Task: estimate the r2SCAN meta-GGA result for Ga2AlN3 (gallium aluminum nitride) in Cmc2_1, orthorhombic.
Answer: density ρ 5.22 g/cm³, energy above the lowest-energy combination of other phases 1 meV/atom and cohesive energy 4.92 eV per atom

Q: What does HSE06 hybrid DFT give for Ag8Ga7MoO16 in R-3m?
A: The density ρ is 7.19 g/cm³ and the energy above the lowest-energy combination of other phases is 103 meV/atom.

Task: estimate the r2SCAN meta-GGA result for TiNbAlC (titanium niobium aluminum carbide) in P-3m1, trigonal.
Answer: density ρ 5.25 g/cm³, energy above the lowest-energy combination of other phases 21 meV/atom, cohesive energy 6.28 eV per atom and D(E_F) 0.26 per eV per atom

Task: estimate the r2SCAN meta-GGA result for Sm2HgO4 (samarium mercury oxide) in C2/m, monoclinic.
Answer: density ρ 8.39 g/cm³ and energy above the lowest-energy combination of other phases -56 meV/atom

Task: estimate the r2SCAN+rVV10 result for cinnabar-type mercury oxide.
Answer: density ρ 11.21 g/cm³, energy above the lowest-energy combination of other phases -410 meV/atom and cohesive energy 2.24 eV per atom
Measurements on it find a density of 11.14 g/cm³ (trigonal). Measurements on HgO (rhombic, Pnma) find a cohesive energy of 2.0619 eV per atom (0 K).

Q: What does r2SCAN meta-GGA give for V4C3 (vanadium carbide) in Cmmm, orthorhombic?
A: The density ρ is 5.77 g/cm³, the energy above the lowest-energy combination of other phases is 64 meV/atom, the cohesive energy is 6.51 eV per atom and the D(E_F) is 0.61 per eV per atom.

Q: What does r2SCAN meta-GGA give for ScFe2SiC in Cmcm?
A: The density ρ is 5.27 g/cm³, the energy above the lowest-energy combination of other phases is 7 meV/atom, the cohesive energy is 5.55 eV per atom and the D(E_F) is 0.36 per eV per atom.

Task: estimate the DFT-LDA result for ZnTi4N3 (zinc titanium nitride) in P6_3/mmc, hexagonal.
Answer: density ρ 5.79 g/cm³, energy above the lowest-energy combination of other phases 38 meV/atom and D(E_F) 0.54 per eV per atom

Q: What does r2SCAN meta-GGA give for Y16Rh15As (yttrium rhodium arsenide) in Fm-3m, cubic?
A: The density ρ is 7.84 g/cm³, the energy above the lowest-energy combination of other phases is 53 meV/atom, the cohesive energy is 5.58 eV per atom and the D(E_F) is 0.41 per eV per atom.

Task: estimate the r2SCAN meta-GGA result for Sc4P3Te in P6_3/mmc, hexagonal.
Answer: density ρ 4.10 g/cm³, energy above the lowest-energy combination of other phases 1 meV/atom, cohesive energy 5.23 eV per atom and D(E_F) 0.20 per eV per atom

Task: estimate the r2SCAN+rVV10 result for lead zirconium oxide in Amm2, orthorhombic.
Answer: density ρ 7.92 g/cm³ and cohesive energy 6.28 eV per atom
In the lab, PbZrO3 (Pbam) shows a density of 8.3 g/cm³.

Q: What does r2SCAN meta-GGA give for BiPdS in P213?
A: The density ρ is 9.03 g/cm³, the energy above the lowest-energy combination of other phases is -5 meV/atom, the cohesive energy is 3.51 eV per atom and the D(E_F) is 0.34 per eV per atom.

Task: estimate the r2SCAN meta-GGA result for potassium trichlorocuprate(I) in Pnma, orthorhombic.
Answer: density ρ 2.67 g/cm³, energy above the lowest-energy combination of other phases 2 meV/atom and cohesive energy 3.28 eV per atom

Q: What does r2SCAN meta-GGA give for elemental tantalum in Im-3m, cubic (no spin)?
A: The density ρ is 16.65 g/cm³, the cohesive energy is 7.96 eV per atom and the D(E_F) is 1.226 per eV per atom.
In the lab, Ta (Im-3m) shows a density of 16.69 g/cm³ (given as specific gravity) and a cohesive energy of 187 kcal/mol (298 K).

Q: What does r2SCAN meta-GGA give for sodium lithium carbonate in P-62m, hexagonal?
A: The density ρ is 2.26 g/cm³, the energy above the lowest-energy combination of other phases is 13 meV/atom and the cohesive energy is 5.07 eV per atom.

Task: estimate the r2SCAN meta-GGA result for Fe5Zn4 in I4/mmm.
Answer: density ρ 7.97 g/cm³, energy above the lowest-energy combination of other phases 34 meV/atom, cohesive energy 3.23 eV per atom and D(E_F) 0.55 per eV per atom